Simulation summary

Sb1 Sc3 Se2 in C2/c, (10-1) facet, Sb1 Sc3 Se2-terminated, with Sb1 Sc3 Se2 beneath; DFT-r2SCAN; direction-averaged surface stress (tensile positive) 1.9 N/m
3C-SiC in F-43m, Re substituting for Si (ReSi), under the most favorable growth conditions for the defect; r²SCAN with HSE06 band edges; energy of defect formation with the Fermi level at the gap centre 3.54 eV
MgCu2-type SrAl2 in Fd-3m, (110) surface, ending in half a plane of Al over SrAl; DFT-r2SCAN; surface relaxation Δz of the outer Al atoms (relative to the slab center, outward positive) -0.32 Å
Bi3In5S12 in C2/m, Sn on In's site, site 4i at 0.4 0 0.01, in the growth that favours it most; r²SCAN with HSE06 band edges; E_f(q = +1, EF = E_VBM) -1.16 eV; E_f(q = -1, EF = E_VBM) 2.04 eV
Mg2HgCdS4 (magnesium mercury cadmium sulfide) in I-42m, Hg-on-Cd antisite defect (HgCd); DFT-HSE06; (+2/0) thermodynamic transition level above the valence band edge 0.34 eV; (+2/0) thermodynamic transition level below the conduction band edge 2.25 eV
Dy1 F1 O1 in R-3m, N substituting for O (NO), under the most favorable growth conditions for the defect; r²SCAN with HSE06 band edges (remark: further charges may be stable); E_f(q = +3, EF = E_VBM) -3.20 eV; E_f(q = +2, EF = E_VBM) -1.78 eV; E_f(q = +1, EF = E_VBM) 0.65 eV; E_f(q = 0, EF = E_VBM) 2.26 eV; E_f(q = -1, EF = E_VBM) 4.71 eV
La2FeCoSi2 (lanthanum iron cobalt silicide) in P-4m2, (001) facet, La-terminated, with Si beneath; DFT-r2SCAN; direction-averaged surface stress (tensile positive) 0.8 N/m
ordered Hf0.5Zr0.5O2 in P-4m2, O vacancy diffusion, ion charge: -2, path: the easiest; HSE06 on a learned potential's paths; migration barrier 0.19 eV
Ag2 S1 Sn1 Te2 in Cmc2_1, Te-site vacancy (VTe), under the most favorable growth conditions for the defect; r²SCAN+rVV10 with HSE06 band edges (remark: further charges may be stable); E_f(q = 0, EF = E_VBM) 0.87 eV
beta-HfMo2O8, (001) facet, O-terminated, with O and O beneath, from the bulk band edges; DFT-r2SCAN; ionization energy 8.43 eV
Cu3 O16 P4 Sn1 in Pm, (101) facet, terminated by 2 O, with O beneath, from the bulk band edges; DFT-r2SCAN; E_vac − E_CBM 7.49 eV
Si in Ia-3, (110) surface, ending in Si over 2 Si; DFT-r2SCAN; surface relaxation Δz of the outer Si atoms (relative to the slab center, outward positive) 0.15 Å
AgTaS3 (silver tantalum sulfide) in Cmcm, Ag-site vacancy (VAg); DFT-HSE06; (0/-1) thermodynamic transition level above the valence band edge 0.02 eV; (0/-1) thermodynamic transition level below the conduction band edge 0.36 eV
Al1 Cd1 S1 Sb1 in R3m, (11-20) facet, Al1 Cd1 S1 Sb1-terminated, with Al1 Cd1 S1 Sb1 beneath, from the bulk band edges; r²SCAN+rVV10; ionization energy 5.10 eV
As1 La6 S2 Te3 in C2/m, (10-1) facet, terminated by 3 La, with AsTe3S2 beneath; r²SCAN+rVV10; γ_surf 0.71 J/m^2
tetragonal Rb2TeI6, (101) facet, I-terminated, with RbI beneath; r²SCAN+rVV10; γ_surf 0.14 J/m^2